Relaxed structures from a DFT study of an In vacancy near the interface of Al2O3 on In-terminated InP(001)

They can include metastable forms and reference structures, such as a clean host or a free molecule. Learned potentials proposed many of the starting structures, and made any amorphous part.

A periodic cell (Al58H2In55O98P48, charge +2, net moment 1 μB), relaxed in r2SCAN:
261
Lattice="11.8136 0 0 0 11.8136 0 0.3338 0.4991 31.6408" pbc="T T T"
In 0.498 0.117 0.059
In 8.962 3.007 0.144
O 7.858 10.817 0.117
In 2.721 3.262 0.2
In 11.481 6.244 0.163
In 6.024 11.804 0.432
In 8.88 9.184 0.888
In 2.91 9.038 0.992
P 4.492 4.713 1.559
P 7.384 1.729 1.718
P 10.256 4.603 1.718
P 1.519 1.684 1.838
P 7.276 7.445 1.784
P 1.325 7.368 1.865
P 10.617 10.732 1.856
P 4.516 10.586 2.07
In 8.935 0.245 3.208
In 5.867 3.238 3.152
In 11.784 3.152 3.204
In 3.024 6.014 3.233
In 8.811 6.053 3.263
In 11.814 9.066 3.323
In 2.927 0.279 3.402
In 5.935 8.925 3.394
P 1.512 4.568 4.729
P 10.317 7.543 4.748
P 7.474 10.503 4.714
P 4.496 1.741 4.757
P 10.333 1.72 4.776
P 7.344 4.605 4.769
P 4.394 7.498 4.829
P 1.48 10.526 4.83
In 5.97 0.187 6.155
In 8.851 3.166 6.24
In 11.835 6.072 6.187
In 11.771 0.201 6.261
In 2.968 3.127 6.261
In 5.907 6.046 6.304
In 2.939 9.027 6.256
In 8.872 9.015 6.259
P 4.464 10.532 7.639
P 7.389 1.662 7.703
P 10.347 4.631 7.717
P 1.46 7.552 7.718
P 1.471 1.669 7.752
P 4.459 4.537 7.804
P 7.404 7.535 7.785
P 10.273 10.541 7.77
In 5.86 9.043 9.148
In 2.965 11.942 9.132
In 11.777 3.148 9.221
In 2.945 6.06 9.163
In 11.768 9.026 9.168
In 8.816 0.248 9.252
In 5.991 3.087 9.284
In 8.874 6.019 9.28
P 4.461 7.514 10.622
P 1.453 10.524 10.604
P 4.532 1.453 10.732
P 10.291 1.702 10.74
P 1.493 4.616 10.67
P 10.299 7.609 10.701
P 7.141 10.66 10.729
P 7.493 4.458 10.847
In 2.944 9.015 11.988
P 5.877 12.001 12.043
In 11.84 0.216 12.102
In 3.005 3.124 12.111
In 6.032 6.125 12.103
In 8.823 9.166 12.141
In 11.834 6.127 12.165
In 8.844 2.903 12.553
P 4.529 10.652 13.209
P 4.495 4.662 13.529
P 1.431 1.809 13.573
P 7.44 7.63 13.615
P 1.485 7.69 13.606
P 10.267 10.681 13.578
P 10.375 4.676 13.688
In 3.062 0.316 14.77
In 8.851 0.688 14.799
In 6.041 9.341 14.89
In 3.04 6.209 14.989
In 11.689 9.127 15.076
In 11.822 3.26 15.236
In 9.009 6.25 15.164
In 5.79 3.443 15.305
P 4.63 7.729 16.347
P 1.446 10.813 16.256
P 7.335 11.008 16.312
P 4.711 1.437 16.362
P 1.729 4.676 16.537
P 10.403 1.676 16.652
P 7.514 4.674 16.651
P 10.5 7.609 16.723
In 2.967 9.22 17.409
In 8.817 9.291 17.439
In 3.083 2.82 17.642
In 6.332 6.547 17.904
In 0.348 0.414 18.163
In 8.896 3.013 18.214
O 1.515 7.998 18.305
In 6.098 0.347 18.474
O 7.281 8.246 18.483
In 1.232 6.009 18.621
O 1.505 2.031 18.774
O 7.796 1.429 19.142
O 4.419 3.365 19.116
H 9.568 4.129 19.335
O 2.626 10.216 19.268
O 8.594 10.321 19.308
O 4.304 0.726 19.695
O 3.21 5.993 19.687
Al 1.285 9.001 19.734
O 5.618 10.3 19.759
O 5.94 5.943 19.89
Al 7.136 9.341 19.881
O 11.393 9.351 19.95
O 0.694 4.551 19.989
Al 4.532 4.86 19.977
O 11.517 11.804 20.076
Al 1.104 2.865 20.276
Al 10.079 10.671 20.298
Al 3.94 10.89 20.289
Al 4.375 2.256 20.733
O 11.881 6.996 20.69
Al 7.942 1.427 20.96
O 11.367 2.458 21.005
O 6.23 2.202 21.095
O 2.309 8.391 21.065
O 2.593 2.91 21.227
Al 3.023 6.837 21.221
O 9.499 0.449 21.332
O 7.132 8.252 21.323
Al 0.406 5.499 21.449
O 4.716 4.048 21.549
Al 6.165 6.742 21.51
Al 10.964 8.344 21.477
O 9.536 9.541 21.556
O 8.504 3.061 21.701
Al 11.331 0.798 21.812
O 3.164 10.679 21.96
Al 10.225 3.258 22.146
Al 6.681 3.677 22.117
O 4.511 6.892 22.122
O 7.262 11.957 22.118
O 2.09 5.638 22.175
O 4.255 1.18 22.313
O 10.868 4.892 22.407
O 1.209 0.907 22.535
O 6.885 5.449 22.503
Al 3.035 4.057 22.602
O 9.846 7.392 22.598
Al 8.448 8.571 22.643
O 0.328 9.098 22.642
Al 2.146 9.287 22.615
Al 5.917 1.059 22.815
Al 8.912 11.521 23.009
Al 2.832 12.152 22.977
O 10.805 11.465 23.214
O 10.934 2.285 23.447
O 6.449 2.671 23.561
Al 10.184 6.039 23.652
O 1.565 3.71 23.756
O 2.852 8.09 23.759
O 8.51 9.977 23.832
O 4.123 4.718 23.875
Al 0.99 2.025 23.962
Al 3.774 6.538 24.001
O 7.577 7.702 23.976
Al 11.746 10.226 23.975
O 8.76 1.115 24.153
Al 7.153 6.021 24.227
O 1.768 10.33 24.229
O 8.868 5.189 24.428
O 2.755 1.227 24.53
O 6.09 0.428 24.579
O 11.675 6.356 24.583
Al 7.259 1.74 24.808
O 5.294 6.848 24.835
Al 1.13 5.092 24.866
Al 10.232 1.627 25.101
Al 2.373 8.96 25.238
Al 8.142 8.949 25.266
O 12.021 1.405 25.413
Al 5.001 4.488 25.385
O 6.729 4.747 25.395
O 2.571 5.941 25.377
O 10.961 9.556 25.4
O 6.335 9.559 25.568
O 9.408 7.574 25.729
Al 8.46 4.128 25.885
Al 11.333 7.759 25.865
O 10.157 3.311 25.969
Al 5.385 8.159 26.041
Al 6.044 11.23 26.05
Al 3.651 1.36 26.06
O 4.586 2.914 26.135
O 7.763 2.498 26.257
O 3.704 8.727 26.349
O 1.003 4.265 26.447
O 1.215 8.305 26.37
O 9.687 0.459 26.49
O 4.526 11.779 26.742
O 8.559 9.707 26.886
Al 10.232 10.508 26.881
Al 0.715 0.956 27
O 4.471 5.289 26.992
Al 2.59 5.064 27.142
Al 11.37 3.578 27.237
O 11.064 6.531 27.189
Al 9.298 6.636 27.221
O 6.538 7.441 27.235
O 12.027 11.155 27.239
O 2.357 1.417 27.308
O 8.617 5.038 27.43
O 6.896 12.074 27.405
Al 8.384 1.276 27.592
Al 2.573 8.066 27.738
Al 4.79 3.614 27.896
O 11.513 1.984 28.052
O 1.902 6.406 28.1
Al 5.532 6.304 28.248
Al 7.638 8.844 28.247
O 3.047 3.771 28.372
O 10.783 9.408 28.423
Al 12.06 6.125 28.548
O 4.134 7.521 28.529
Al 5.351 12.134 28.531
O 4.859 2.045 28.634
O 6.14 4.603 28.634
O 6.069 9.669 28.627
O 8.82 7.459 28.65
O 8.57 2.664 28.766
O 11.64 4.422 28.817
Al 0.386 10.344 28.769
Al 3.04 1.897 28.936
Al 7.871 4.24 28.899
O 1.978 9.501 28.85
O 9.179 12.102 29.038
O 3.652 11.924 29.343
Al 10.624 1.209 29.411
Al 5.151 8.531 29.565
Al 9.99 8.374 29.677
O 11.464 7.101 29.808
O 8.455 9.521 29.774
O 6.098 7.066 29.925
O 11.773 11.7 29.894
Al 2.997 10.476 29.971
Al 8.012 11.187 29.994
O 6.41 12.002 30.023
O 1.736 2.156 30.169
Al 0.533 3.479 30.167
O 8.104 4.806 30.619
O 10.891 2.46 30.732
O 4.149 9.345 30.717
H 4.308 2.998 30.89
O 1.24 4.72 31.209
O 10.328 8.381 31.444
O 2.088 10.805 31.438
In 6.771 6.178 31.633

A periodic cell (Al58H2In55O98P48, charge +2, net moment 1 μB), relaxed in r2SCAN:
261
Lattice="11.8136 0 0 0 11.8136 0 0.3338 0.4991 31.6408" pbc="T T T"
In 0.544 0.12 0.053
In 9.003 3.02 0.116
O 7.927 10.836 0.112
In 2.774 3.287 0.2
In 11.527 6.264 0.154
In 6.092 0.012 0.428
In 8.958 9.213 0.896
In 2.967 9.055 0.993
P 4.545 4.733 1.555
P 7.448 1.753 1.706
P 10.311 4.61 1.693
P 1.579 1.693 1.825
P 7.346 7.465 1.761
P 1.388 7.378 1.851
P 10.693 10.756 1.863
P 4.582 10.605 2.049
In 5.929 3.255 3.128
In 9.016 0.29 3.184
In 0.046 3.182 3.175
In 3.104 6.054 3.219
In 8.883 6.072 3.23
In 0.104 9.094 3.312
In 3.018 0.317 3.374
In 6.01 8.949 3.361
P 1.591 4.596 4.698
P 7.412 4.626 4.743
P 10.408 7.56 4.702
P 7.537 10.555 4.668
P 10.425 1.742 4.768
P 4.579 1.763 4.756
P 4.469 7.552 4.82
P 1.632 10.533 4.823
In 6.03 0.185 6.142
In 0.127 6.117 6.144
In 8.956 9.063 6.148
In 0.131 0.248 6.195
In 3.048 3.171 6.226
In 8.931 3.201 6.195
In 5.969 6.076 6.258
In 3.103 9.094 6.319
P 7.423 1.7 7.694
P 10.459 4.643 7.653
P 1.561 7.599 7.692
P 7.51 7.594 7.666
P 10.449 10.515 7.656
P 1.625 1.68 7.751
P 4.508 4.601 7.775
P 4.655 10.568 7.787
In 9.181 0.433 8.921
In 0.119 3.204 9.15
In 8.992 6.115 9.109
In 3.121 0.203 9.227
In 3.037 6.148 9.165
In 6.135 9.04 9.24
In 0.108 9.075 9.169
In 6.006 3.152 9.259
P 7.46 4.726 10.623
P 4.526 7.636 10.645
P 10.421 7.6 10.61
P 1.521 10.614 10.634
P 10.41 1.746 10.662
P 1.543 4.699 10.652
P 4.589 1.647 10.873
In 8.825 9.032 11.973
In 3.031 9.146 12.036
In 11.85 0.239 12.148
P 5.963 0.332 12.084
In 8.847 3.199 12.085
In 5.969 6.156 12.137
In 2.97 3.236 12.167
In 11.868 6.146 12.175
P 4.58 10.837 13.323
P 7.184 1.702 13.439
P 10.21 10.595 13.458
P 1.418 1.839 13.594
P 4.453 4.718 13.589
P 10.318 4.663 13.626
P 1.519 7.738 13.592
P 7.433 7.654 13.582
In 2.996 0.339 14.876
In 6 9.312 14.894
In 8.801 0.3 14.984
In 2.991 6.216 15.034
In 11.637 9.077 15.034
In 5.846 3.217 15.099
In 11.745 3.231 15.21
In 8.938 6.192 15.171
P 1.334 10.791 16.26
P 4.64 1.429 16.446
P 4.585 7.725 16.368
P 1.634 4.667 16.535
P 7.265 10.8 16.477
P 10.302 1.647 16.604
P 7.401 4.61 16.59
P 10.507 7.509 16.686
In 2.909 9.226 17.401
In 8.819 9.128 17.52
In 3.021 2.837 17.65
In 6.277 6.477 17.906
In 0.265 0.415 18.16
In 8.783 2.995 18.171
O 1.482 7.984 18.31
In 6.032 0.318 18.505
In 1.159 6.002 18.634
O 7.268 8.127 18.557
O 1.435 2.019 18.767
O 7.749 1.389 19.144
O 4.362 3.335 19.138
H 9.546 4.058 19.287
O 2.59 10.2 19.27
O 8.568 10.245 19.339
O 4.269 0.686 19.738
O 3.165 5.965 19.69
Al 1.257 8.988 19.738
O 5.578 10.246 19.778
O 5.899 5.895 19.902
Al 7.094 9.288 19.902
O 0.657 4.524 19.999
Al 4.482 4.829 19.996
O 11.361 9.319 19.959
O 11.478 11.774 20.077
Al 1.065 2.84 20.283
Al 10.045 10.636 20.316
Al 3.908 10.847 20.306
O 11.853 6.964 20.693
Al 4.335 2.226 20.751
Al 7.91 1.401 20.964
O 11.332 2.428 21.014
O 6.198 2.181 21.103
O 2.281 8.369 21.067
O 2.553 2.882 21.237
Al 2.988 6.811 21.224
O 9.467 0.42 21.338
O 7.1 8.219 21.358
Al 0.38 5.469 21.461
Al 6.133 6.707 21.515
Al 10.942 8.315 21.49
O 4.676 4.017 21.567
O 9.521 9.515 21.586
O 8.475 3.036 21.703
Al 11.302 0.77 21.818
O 3.141 10.649 21.973
Al 6.654 3.651 22.125
O 4.478 6.86 22.125
O 7.233 11.936 22.129
Al 10.196 3.231 22.155
O 2.06 5.613 22.186
O 4.225 1.162 22.338
O 10.842 4.863 22.418
O 1.184 0.877 22.543
O 6.858 5.423 22.514
Al 3.01 4.03 22.612
O 9.826 7.361 22.608
Al 2.124 9.258 22.622
Al 8.427 8.543 22.661
O 0.308 9.07 22.651
Al 5.89 1.038 22.829
Al 8.885 11.497 23.018
Al 2.805 12.119 22.993
O 10.783 11.442 23.219
O 10.913 2.263 23.455
O 6.426 2.651 23.572
Al 10.167 6.013 23.664
O 1.546 3.686 23.766
O 2.833 8.066 23.765
O 8.49 9.956 23.847
O 4.101 4.693 23.886
Al 0.97 2.002 23.965
Al 3.758 6.513 24.006
O 7.57 7.676 24
Al 11.728 10.205 23.978
O 8.741 1.095 24.159
Al 7.131 5.999 24.238
O 1.752 10.31 24.232
O 8.851 5.165 24.436
O 2.734 1.196 24.544
O 6.074 0.409 24.591
O 11.663 6.332 24.588
Al 7.243 1.722 24.816
O 5.282 6.83 24.831
Al 1.118 5.071 24.874
Al 10.217 1.607 25.107
Al 2.361 8.94 25.243
Al 8.134 8.927 25.28
O 12.007 1.386 25.418
Al 4.989 4.452 25.386
O 6.714 4.723 25.405
O 2.557 5.924 25.384
O 10.953 9.536 25.406
O 6.33 9.539 25.576
O 9.405 7.555 25.739
Al 8.449 4.108 25.893
Al 11.324 7.738 25.87
O 10.148 3.292 25.979
Al 5.379 8.138 26.04
Al 3.647 1.328 26.063
O 4.581 2.883 26.14
Al 6.043 11.208 26.06
O 7.756 2.479 26.263
O 3.696 8.706 26.349
O 1.206 8.285 26.378
O 9.681 0.439 26.491
O 0.998 4.242 26.454
O 4.526 11.755 26.754
O 8.557 9.69 26.894
Al 10.229 10.491 26.884
Al 0.716 0.936 26.997
O 4.466 5.262 26.991
Al 2.586 5.04 27.144
Al 11.367 3.555 27.242
O 11.06 6.503 27.192
Al 9.294 6.616 27.229
O 6.536 7.419 27.232
O 12.026 11.136 27.238
O 2.357 1.389 27.314
O 8.607 5.022 27.435
O 6.901 12.055 27.411
Al 8.386 1.261 27.598
Al 2.571 8.043 27.739
Al 4.788 3.591 27.9
O 11.517 1.962 28.052
O 1.902 6.383 28.105
Al 5.531 6.283 28.244
Al 7.639 8.829 28.253
O 3.045 3.745 28.374
O 10.786 9.391 28.421
Al 12.059 6.1 28.547
O 4.135 7.499 28.527
Al 5.363 12.111 28.54
O 4.867 2.024 28.641
O 6.133 4.587 28.641
O 6.068 9.655 28.618
O 8.821 7.444 28.658
O 8.553 2.648 28.777
O 11.646 4.398 28.824
Al 0.391 10.323 28.767
Al 3.049 1.868 28.937
Al 7.864 4.227 28.902
O 1.981 9.479 28.853
O 9.203 12.09 29.035
O 3.665 11.901 29.346
Al 10.652 1.184 29.42
Al 5.155 8.514 29.555
Al 9.998 8.363 29.677
O 11.459 7.075 29.805
O 8.458 9.505 29.779
O 6.108 7.057 29.917
O 11.795 11.675 29.899
Al 3.004 10.454 29.969
Al 8.042 11.176 29.997
O 6.437 11.982 30.028
O 1.748 2.128 30.167
Al 0.567 3.467 30.167
O 8.123 4.812 30.611
O 10.921 2.445 30.732
O 4.16 9.326 30.71
H 4.331 3.003 30.877
O 1.281 4.713 31.199
O 10.384 8.41 31.434
O 2.115 10.796 31.444
In 6.804 6.193 31.627

A periodic cell (Al58H2In55O98P48, charge +2, net moment 1 μB), relaxed in r2SCAN:
261
Lattice="11.8136 0 0 0 11.8136 0 0.3338 0.4991 31.6408" pbc="T T T"
In 0.379 0.133 -0.003
In 6.433 5.578 0.034
O 7.519 10.622 0.024
In 8.988 3.019 0.236
In 2.682 3.177 0.205
In 11.587 6.173 0.18
In 5.922 0.08 0.334
In 8.781 9.112 0.606
In 2.876 9.123 0.969
P 4.452 4.65 1.547
P 7.357 1.71 1.696
P 10.493 10.685 1.731
P 1.44 1.635 1.838
P 10.284 4.613 1.758
P 1.365 7.391 1.844
P 7.27 7.4 1.75
P 4.494 10.65 2.046
In 5.847 3.206 3.148
In 8.899 0.214 3.163
In 11.773 3.138 3.229
In 3.048 6.034 3.208
In 11.757 9.078 3.224
In 8.808 6.064 3.257
In 5.938 8.954 3.307
In 2.892 0.279 3.403
P 10.299 1.69 4.75
P 1.515 4.588 4.694
P 7.335 4.595 4.743
P 10.315 7.562 4.713
P 7.441 10.519 4.681
P 4.472 1.733 4.755
P 4.403 7.54 4.779
P 1.44 10.499 4.781
In 5.94 0.176 6.174
In 11.774 0.201 6.224
In 8.83 3.148 6.228
In 2.967 3.158 6.237
In 5.907 6.08 6.25
In 11.846 6.096 6.155
In 2.945 9.055 6.24
In 8.879 9.062 6.205
P 1.489 1.666 7.687
P 7.379 1.652 7.704
P 4.437 4.6 7.744
P 10.353 4.637 7.655
P 1.469 7.565 7.69
P 7.39 7.601 7.686
P 4.446 10.539 7.673
P 10.306 10.536 7.727
In 11.825 3.155 9.148
In 8.889 6.128 9.142
In 2.993 0.209 9.192
In 8.806 0.189 9.241
In 5.913 3.086 9.236
In 2.964 6.112 9.176
In 5.919 9.089 9.194
In 11.816 9.063 9.169
P 10.367 1.673 10.628
P 1.47 4.652 10.631
P 7.409 4.657 10.609
P 4.454 7.57 10.634
P 10.355 7.586 10.648
P 1.473 10.548 10.623
P 4.469 1.598 10.726
P 7.306 10.561 10.729
In 2.982 3.164 12.087
In 8.96 3.245 12.054
In 5.969 6.136 12.137
In 3.016 9.12 12.086
In 8.853 9.081 12.12
In 11.841 0.212 12.152
In 11.865 6.152 12.174
P 4.63 10.713 13.207
P 1.479 1.771 13.579
P 4.453 4.649 13.563
P 10.401 4.656 13.647
P 7.474 7.574 13.638
P 1.534 7.668 13.61
P 10.334 10.533 13.602
P 7.584 1.899 13.684
In 3.124 0.236 14.791
In 5.976 9.276 14.855
In 3.006 6.142 15.047
In 8.946 0.274 15.103
In 5.904 3.21 15.099
In 11.781 9.046 15.125
In 11.846 3.188 15.199
In 8.94 6.087 15.196
P 1.461 10.775 16.299
P 4.635 1.461 16.427
P 4.623 7.659 16.368
P 7.265 10.776 16.455
P 1.573 4.714 16.583
P 10.424 1.645 16.681
P 7.413 4.595 16.656
P 10.493 7.472 16.734
In 2.971 9.144 17.442
In 8.812 9.137 17.564
In 3.046 2.929 17.652
In 6.294 6.488 17.953
In 0.38 0.404 18.198
In 8.846 2.996 18.185
O 1.479 7.981 18.34
In 6.041 0.36 18.478
In 0.492 6.178 18.477
O 7.282 8.142 18.614
O 1.507 2.04 18.777
O 7.785 1.403 19.138
O 4.438 3.328 19.131
H 9.625 4.112 19.251
O 2.634 10.184 19.287
O 8.602 10.264 19.368
O 3.366 6.012 19.647
O 4.286 0.699 19.73
Al 1.282 9.014 19.742
O 5.606 10.271 19.804
O 0.698 4.609 19.906
Al 7.117 9.324 19.943
Al 4.582 4.834 19.977
O 6.053 5.848 19.951
O 11.38 9.348 19.981
O 11.532 11.794 20.108
Al 1.101 2.925 20.239
Al 10.08 10.679 20.338
Al 3.94 10.865 20.313
O 11.717 6.962 20.626
Al 4.355 2.242 20.733
Al 7.949 1.416 20.955
O 11.379 2.482 20.983
O 6.229 2.166 21.105
Al 3.072 6.825 21.129
O 2.249 8.344 21.081
O 2.581 2.949 21.22
O 9.511 0.459 21.34
Al 0.433 5.509 21.395
O 7.133 8.254 21.401
Al 6.182 6.727 21.531
Al 10.931 8.351 21.502
O 4.746 4.023 21.562
O 9.536 9.574 21.634
O 8.508 3.069 21.67
Al 11.34 0.826 21.82
O 3.151 10.66 21.972
Al 10.232 3.273 22.118
Al 6.666 3.677 22.099
O 2.1 5.665 22.121
O 4.522 6.937 22.134
O 7.277 11.941 22.123
O 4.244 1.174 22.32
O 10.908 4.897 22.388
O 1.211 0.917 22.538
O 6.912 5.444 22.531
Al 3.046 4.088 22.59
O 9.83 7.395 22.641
Al 2.133 9.269 22.613
Al 8.436 8.58 22.708
O 0.316 9.075 22.667
Al 5.923 1.073 22.781
Al 8.915 11.507 23.021
Al 2.822 12.145 22.988
O 10.806 11.479 23.238
O 10.937 2.286 23.418
O 6.47 2.681 23.549
Al 10.246 6.026 23.642
O 1.575 3.74 23.757
O 4.134 4.783 23.84
O 2.856 8.121 23.785
Al 3.787 6.587 23.946
O 8.5 9.98 23.901
Al 1.005 2.048 23.954
Al 11.747 10.233 23.982
O 7.565 7.697 24.054
O 8.76 1.118 24.158
Al 7.287 5.98 24.215
O 1.767 10.361 24.222
O 8.938 5.164 24.427
O 6.081 0.441 24.545
O 2.746 1.283 24.515
O 11.715 6.373 24.585
Al 7.256 1.749 24.796
Al 1.159 5.101 24.881
O 5.235 6.812 24.939
Al 10.246 1.616 25.078
Al 2.39 9.012 25.248
Al 8.15 8.944 25.338
O 12.026 1.428 25.408
Al 5.002 4.72 25.393
O 6.771 4.787 25.419
O 2.61 5.932 25.4
O 10.975 9.553 25.41
O 6.329 9.576 25.645
O 9.432 7.559 25.777
O 10.162 3.295 25.949
Al 8.481 4.101 25.891
Al 11.373 7.773 25.879
Al 3.621 1.508 26.036
Al 5.974 11.266 26
O 4.531 3.093 26.117
Al 5.39 8.158 26.102
O 7.746 2.482 26.275
O 1.251 8.332 26.377
O 3.727 8.812 26.36
O 9.692 0.433 26.481
O 1.004 4.303 26.474
O 4.484 11.898 26.701
Al 10.273 10.496 26.897
Al 0.694 1.002 27.014
O 8.61 9.674 26.961
Al 2.619 5.125 27.139
O 4.513 5.416 27.085
Al 11.359 3.595 27.235
O 11.144 6.521 27.187
Al 9.386 6.583 27.241
O 12.047 11.184 27.233
O 2.326 1.536 27.289
O 6.601 7.517 27.327
O 8.692 4.989 27.445
O 6.835 12.061 27.364
Al 8.363 1.192 27.559
Al 2.618 8.153 27.762
Al 4.803 3.725 27.879
O 11.467 2.006 28.061
O 1.992 6.473 28.121
Al 5.592 6.356 28.322
Al 7.829 8.742 28.334
O 3.055 3.866 28.399
O 10.882 9.357 28.402
Al 5.297 0.483 28.464
Al 0.339 6.124 28.538
O 4.241 7.706 28.535
O 4.831 2.161 28.591
O 6.225 4.617 28.626
O 8.954 7.37 28.712
O 8.747 2.597 28.753
O 11.643 4.445 28.819
O 2.001 9.578 28.848
Al 0.39 10.408 28.783
Al 3.012 2.003 28.913
Al 7.95 4.173 28.907
O 6.451 9.707 29.005
O 9.023 11.995 29.013
O 3.626 12.015 29.285
Al 10.389 1.288 29.363
Al 10.179 8.305 29.709
Al 5.261 8.593 29.674
O 11.622 7.101 29.817
O 8.721 9.449 29.904
Al 3.016 10.562 29.947
Al 7.75 10.989 29.863
O 11.641 11.761 29.854
O 6.328 12.156 29.936
O 6.088 7.045 30.005
O 1.715 2.195 30.16
Al 0.481 3.475 30.164
O 8.124 4.732 30.632
O 10.843 2.468 30.746
O 4.193 9.47 30.715
H 4.293 2.845 30.965
O 1.219 4.699 31.223
O 2.056 10.873 31.386
O 10.454 8.265 31.508
